Computed values

## InOCl/HfNCl bilayer
HSE06 with r2SCAN's spin-orbit shift results
calculated Eg(HfNCl): 3.37 eV
calculated Eg(InOCl): 4.25 eV

## CdBr2 on PdS2
HSE06 with r2SCAN's spin-orbit shift results
calculated Eg(PdS₂): 2.21 eV
calculated Eg(CdBr₂): 4.38 eV